Computed values

substitutional Mn on the S site in freestanding 2H-WS$_{2}$ monolayer was studied in HSE06 (remark: a hybrid suits the metal reservoir poorly; not checked against measurements), where its formation energy when neutral (from α-Mn and α-S) equals 2.92 eV.

erbium-doped zinc blende AlN, 25 at.% on the cation sublattice (stress-free, one quasi-random Al36Er12N48 cell) was studied in r2SCAN (remark: the same calculation in HSE06 missed its lab check; 4f levels left out), where its calculated bandgap (counting any defect levels) equals 3.30 eV.

A Hf atom (bonded to 6 O at 2.04 to 2.30 Å and 1 H at 2.07 Å; bonded to the added H; 1.4 Å into the monoclinic HfO2 from the interface) at an O vacancy with added 2 H (charge +2; 0.9 Å into the monoclinic HfO2 from the interface) in a stack of (001)-oriented monoclinic HfO$_{2}$ on amorphous SiO$_{2}$ was studied in HSE06 ΔSCF (remark: atoms' shifts narrowly missed their lab check; one small model of the interface; the frozen core made Hf's shifts 21% too large in test molecules), where its ΔBE of Hf 4f (reference: mean line inside monoclinic HfO$_{2}$, defect absent) equals 1.50 eV.

Within HSE06, a Si dangling bond (backed by three Si, a centre of the Pb family) near the interface of Si(001)/SiO$_{2}$ interface (1.0 Å into the Si from interface 1) (remark: one site in one model) is found to have an integrated spin density in charge state +1 of 0.00 Bohr magnetons, a shortest bond length of the Si atom, to Si, charge state +1 of 2.28 Å and an IAO charge on the silicon atom (q = +1) of 0.15 e.

Within ωB97M-V//ωB97X-D3(BJ), the gas-phase ion-pair formation e⁻ + HfI(NMe2) → Hf(NMe2)⁺ + I⁻ + e⁻ (remark: not checked against measurements) is found to have a thermochemical threshold E$_{th}$(0 K) of 6.55 eV.

Within ωB97M-V//ωB97X-D3(BJ), the gas-phase dissociative ionization e⁻ + C2F5Br → C2F5 + Br⁺ + 2 e⁻ (parent molecule: bromopentafluoroethane) is found to have a thermochemical threshold E$_{th}$(0 K) of 14.60 eV.

Within CCSD(T)//ωB97X-D3(BJ), the gas-phase dissociative electron attachment e⁻ + HNCO → HNC + O⁻ (parent molecule: isocyanic acid) (remark: not checked against measurements) is found to have a thermochemical threshold E$_{th}$(0 K) of 4.26 eV.

the reaction SiBr3* → SiBr2* + Br* on Si-terminated tetragonal WSi2(112) was studied in RPBE//rev-vdW-DF2 (remark: the saddle has no imaginary mode on a rigid slab; the saddle is mainly another motion than the bond's breaking), where its activation barrier relative to the adsorbed reactant equals 0.47 eV.

Dicarbonyl(cyclopentadienyl)(ethyl)ruthenium adsorbed on amorphous SiO$_{2}$ surface bearing 4.1 OH groups per nm² (1.45 nm² cell) was studied in transition-state theory on optB88-vdW//r2SCAN+rVV10 (remark: not checked against measurements; one patch of a glass that a learned potential made; the slab has a lower form), where its k$_{B}$ T² d ln k$_{des}$/dT for molecular desorption at 250 °C equals 1.20 eV, its log10 k$_{des}$ (k$_{des}$ in s⁻¹) for desorption of the intact molecule at 150 °C equals 4.9, its log10 k$_{des}$ (k$_{des}$ in s⁻¹) for desorption of the intact molecule at 250 °C equals 7.6, its log10 k$_{des}$ (k$_{des}$ in s⁻¹) for desorption of the intact molecule at 350 °C equals 9.5 and its log10 k$_{des}$ (k$_{des}$ in s⁻¹) for desorption of the intact molecule at 450 °C equals 10.8.

Within LDA, Gd-substituted polar orthorhombic HfO$_{2}$ with Gd on 12.5% of cation sites and 3.12% of the O sites vacant to compensate it (stress-free, one quasi-random Hf28Gd4O62 cell, uniform polarization reversal with oxygen crossing the cation planes, through Pbcm) (remark: not checked against measurements) is found to have a barrier height for polarization switching of 174.8 meV per formula unit, an energy difference between the reversed and initial states at fixed dopant positions of 24.2 meV per formula unit and a P$_{sp}$ (half the switching charge along c) of 70.2 μC cm⁻².

An O atom (bonded to 2 In and 2 Zn; 3.03 Å from the defect) at an O vacancy holding one H (charge -1; as H on metal; the missing O was bonded to 2 In and 2 Zn; nearest metals Zn at 1.8 Å, In at 2.0 Å, Zn at 2.3 Å, In at 2.7 Å and In at 3.7 Å) in a-InGaZnO (In:Ga:Zn = 5:1:6) was studied in HSE06 on r2SCAN geometries (remark: such values missed their lab check; a learned potential made the glass; it may ionize in a larger cell; metals trap two of the electrons, and in HSE06 such forms are almost never as stable as charge +1), where its ¹⁷O quadrupole coupling C_Q (eQV_zz/h) equals -2.20 MHz.

Within r2SCAN on r2SCAN+rVV10 geometries, the 6-cation-layer unsupported (001) slab of anatase TiO$_{2}$ (space group I41/amd) (2×2 cell, with 3 HF taken up on each face per 57 Å² cell) (remark: not checked against measurements) is found to have an E$_{surf}$ (mean of both faces, relative to the crystal and free HF at 0 K) of -0.32 J/m^2 and a reaction energy per HF taken up by the bare film (negative if exothermic) of -1.771 eV.

Within HSE06, Ta on Si's site in zinc-blende GeSi (space group F-43m) (remark: spin-orbit coupling matters here, and is left out; less sure for a partly filled d or f shell) is found to have a donor level (+/0) above E$_{v}$ of 0.42 eV, a donor level (+/0) below E$_{c}$ of 0.68 eV, an acceptor level (0/−) above E$_{v}$ of 0.76 eV and an acceptor level (0/−) below E$_{c}$ of 0.33 eV.

a free-standing (111) film of 5 cation layers cut from polar orthorhombic (Pca21) ZrO2 (polar axis c, with 3 HCl taken up on each face per 46 Å² cell) was studied in r2SCAN on r2SCAN+rVV10 geometries (remark: not checked against measurements), where its energy of the parent bulk crystal relative to the bulk monoclinic (P21/c) phase equals 50.0 meV per cation.

AlEt3 adsorbed on Si(100)-(2×1), with one OH and one H on each dimer, and every OH on the same side of the row (coverage 0.85 per nm², intact) was studied in rev-vdW-DF2//r2SCAN+rVV10 (remark: not checked against measurements; counts from the monomer, though the vapour can be largely dimers), where its energy of adsorption, negative when adsorption is favorable equals -1.28 eV.

A Na$_{Si}$ center in orthorhombic disilicon dinitride oxide (space group Cmc2$_{1}$, No. 36) was studied in DD-RSH-CAM, where its ZPL energy for electron capture by the -2 charge state equals 4.02 eV, its Franck–Condon shift for electron capture at charge -2 equals 1.19 eV, its average phonon energy for electron capture in charge state -2 equals 102 meV, its Huang–Rhys factor (lower bound) for electron capture in the -2 charge state equals 11.7, its classical ΔE$_{b}$ for nonradiative electron capture at charge -2 equals 1.68 eV and its PL band maximum ħω_max for radiative capture of a CBM electron in charge state -2 equals 2.83 eV.

Within r2SCAN, an O atom (bonded to 2 In and 2 Zn; 2.51 Å from the defect) at an O vacancy holding one H (charge -1; as H on metal; the missing O was bonded to 3 In and 1 Zn; nearest metals Zn at 1.7 Å, In at 2.1 Å, In at 2.4 Å, In at 2.5 Å and In at 3.5 Å) in a-InGaZnO (In:Ga:Zn = 3:1:2) (remark: not checked against measurements; a learned potential made the glass; it may ionize in a larger cell; metals trap two of the electrons, and in HSE06 such forms are almost never as stable as charge +1; without the cell's charged background, about 0.2 eV higher per unit of positive charge; with the core hole its sign may differ) is found to have an O 1s binding energy shift in the initial-state approximation, relative to the O mean in the pristine film of -0.42 eV and a defect-induced initial-state shift in the O 1s binding energy of the same atom of -0.20 eV.

Within harmonic transition-state theory on optB88-vdW//rev-vdW-DF2, MoCl$_{4}$* → MoCl$_{3}$* + Cl* on Mo(110) precovered with 10.7 O/nm² (1.12 nm² cell) (remark: the same calculation in rev-vdW-DF2 missed its lab check on clean surfaces' barriers; it may split as it lands; a ligand has nearly left the adsorbed molecule; the layer has a lower arrangement that the search missed; may be too fast, as any rise to the separated fragments isn't counted) is found to have a log10 of the forward rate coefficient in s⁻¹ at 200 °C of 12.1, a log10 of the forward rate coefficient in s⁻¹ at 300 °C of 12.2 and a log10 of the forward rate coefficient in s⁻¹ at 400 °C of 12.2.

Within LDA, Y,Ta-codoped polar orthorhombic ZrO$_{2}$ (Pca2₁) with 6.25% Y and 6.25% Ta on the cation sites (stress-free, one quasi-random Zr28Y2Ta2O64 cell) is found to have an average clamped static dielectric constant of 24.8, a long-axis (a) static dielectric constant, strain-clamped of 21.5, a static relative permittivity ε$_{r}$ along the b axis at constant strain of 27.2 and an ε$_{cc}$(0) at fixed strain, c being the polar axis of 25.7.

Within RPBE//rev-vdW-DF2, surface-bound AlH$_{2}$(MeNC(Me)NMe) on Ru(0001) (Me-amd: N,N'-dimethylacetamidinate) (remark: the same calculation in rev-vdW-DF2 missed its lab check; some starts fell apart, so it may be short-lived) is found to have an E$_{ad}$ (negative = bound) of -2.63 eV and a ΔE$_{f}$ [Al(s), CH$_{4}$(g), NH$_{3}$(g), H$_{2}$(g) reference] of 2.36 eV.

An O atom (bonded to 3 In and 1 Zn; 3.94 Å from the defect) at interstitial H (charge -1; as H on metal; nearest metals Ga at 1.6 Å, Zn at 2.3 Å, Zn at 2.5 Å, In at 3.1 Å and Ga at 3.1 Å) in amorphous InGaZnO4 (cooled at 270 K/ps) was studied in r2SCAN (remark: such values missed their lab check; a learned potential made the glass; usually not the lowest form at this charge), where its ¹⁷O quadrupole coupling C_Q (eQV_zz/h) equals -2.20 MHz and its quadrupolar asymmetry equals 0.75.

The reaction Hf(NMe2)4 → C8H23HfN4* + H* (by C-H scission; Hf(NMe2)4 = tetrakis(dimethylamido)hafnium) at a full inhibitor layer of methoxytrimethylsilane (bound by SiMe3(OMe) → SiC4H11O* + ½ H2; 2.7 per nm²) on bare W(110) (1.48 nm² cell) was studied in r2SCAN+rVV10 (remark: an unconfirmed saddle), where its d(C–H) of the reacting pair at the TS equals 1.69 Å, its d(H–W) of the reacting pair at the TS equals 1.97 Å and its d(C–W) of the reacting pair at the TS equals 3.17 Å.

O randomly substituted for N in tetragonal ditungsten nitride (space group I4$_{1}$/amd, No. 141) (6.2 per 100 lattice sites, or 19% of the N sites) was studied in r2SCAN on PBEsol geometries, where its g(E$_{F}$), electronic density of states per atom at the Fermi level equals 0.54 states/(eV atom).

monoclinic ZrO$_{2}$, space group P21/c, doped with yttrium (6.25% of cation sites) and containing 1.56% compensating oxygen vacancies (clamped to the polar phase's (111) plane at +1% biaxial strain, in its own lowest orientation, one quasi-random Zr30Y2O63 cell) was studied in r2SCAN+rVV10, where its Q$_{Bader}$(Y), mean equals 2.24 e, its Q$_{Bader}$(Zr), mean equals 2.67 e and its Q$_{Bader}$(O), mean equals -1.34 e.